DFT (r2SCAN) run on Rh3MgCa2 [P63/mmc] finished: EFG Vzz (Ca) = -0.10 ×10²¹ V/m², quadrupole asymmetry parameter for calcium = 0.00, absolute value of the nuclear quadrupole coupling constant of calcium = 0.103 MHz, highest-frequency Ca NQR line = 0.022 MHz, EFG Vzz (Mg) = -2.35 ×10²¹ V/m², quadrupole asymmetry parameter for magnesium = 0.00
DFT (r2SCAN) run on CaY2Ag3 [P-3m1] finished: EFG Vzz (Ca) = -0.07 ×10²¹ V/m², quadrupole asymmetry parameter for calcium = 0.00, absolute value of the nuclear quadrupole coupling constant of calcium = 0.071 MHz, highest-frequency Ca NQR line = 0.015 MHz
DFT (r2SCAN) run on AuRhHf2 [C2/m] finished: EFG Vzz (Rh) = 10.6 ×10²¹ V/m², quadrupole asymmetry parameter for rhodium = 0.58
r2SCAN+U run on Ru2NiSr6O12 [C2/m] finished: EFG Vzz (Ni) = -5.11 ×10²¹ V/m², quadrupole asymmetry parameter for nickel = 0.01, absolute value of the nuclear quadrupole coupling constant of nickel = 20.0 MHz, highest-frequency Ni NQR line = 10.0 MHz, EFG Vzz (Ru) = 0.80 ×10²¹ V/m², quadrupole asymmetry parameter for ruthenium = 0.92
DFT (r2SCAN) run on ordered GaAl2O5 [Pnnm] finished: EFG Vzz (Ga) = 10.3 ×10²¹ V/m², quadrupole asymmetry parameter for gallium = 0.14, absolute value of the nuclear quadrupole coupling constant of gallium = 42.4 MHz, highest-frequency Ga NQR line = 21.3 MHz
DFT (r2SCAN) run on Ca3Y2Si3O12 [Ia-3d] finished: EFG Vzz (Ca) = -3.29 ×10²¹ V/m², quadrupole asymmetry parameter for calcium = 0.54, absolute value of the nuclear quadrupole coupling constant of calcium = 3.25 MHz, highest-frequency Ca NQR line = 0.675 MHz, EFG Vzz (Y) = 4.37 ×10²¹ V/m², quadrupole asymmetry parameter for yttrium = 0.00
DFT (r2SCAN) run on Ir3Nb2Mg2 [R-3m] finished: EFG Vzz (Mg) = -1.39 ×10²¹ V/m², quadrupole asymmetry parameter for magnesium = 0.00, absolute value of the nuclear quadrupole coupling constant of magnesium = 6.71 MHz, highest-frequency Mg NQR line = 2.01 MHz, EFG Vzz (Nb) = 11.2 ×10²¹ V/m², quadrupole asymmetry parameter for niobium = 0.00
DFT (r2SCAN) run on Sn2Cu2Sr [I4/mmm] finished: EFG Vzz (Sr) = 0.48 ×10²¹ V/m², quadrupole asymmetry parameter for strontium = 0.00, absolute value of the nuclear quadrupole coupling constant of strontium = 3.51 MHz, highest-frequency Sr NQR line = 0.585 MHz, EFG Vzz (Cu) = -0.66 ×10²¹ V/m², quadrupole asymmetry parameter for copper = 0.00